near-interface Ga dangling bond with three N back-bonds at SiO$_2$ on both polar faces of Al$_{0.25}$Ga$_{0.75}$N, 0.6 Å into the Al0.25Ga0.75N from interface 1, the metal face, (0001), of Al0.25Ga0.75N against SiO2, total charge 0, reaction: among the atoms of Ga• + HF, a step that breaks O-H and forms O-H by r2SCAN (remark: one path at one site in one model; not checked against measurements) → energy of the final state with respect to the neutral dangling bond plus free HF -0.58 eV, asymptotic reaction energy (separated reactants to separated products) 0.50 eV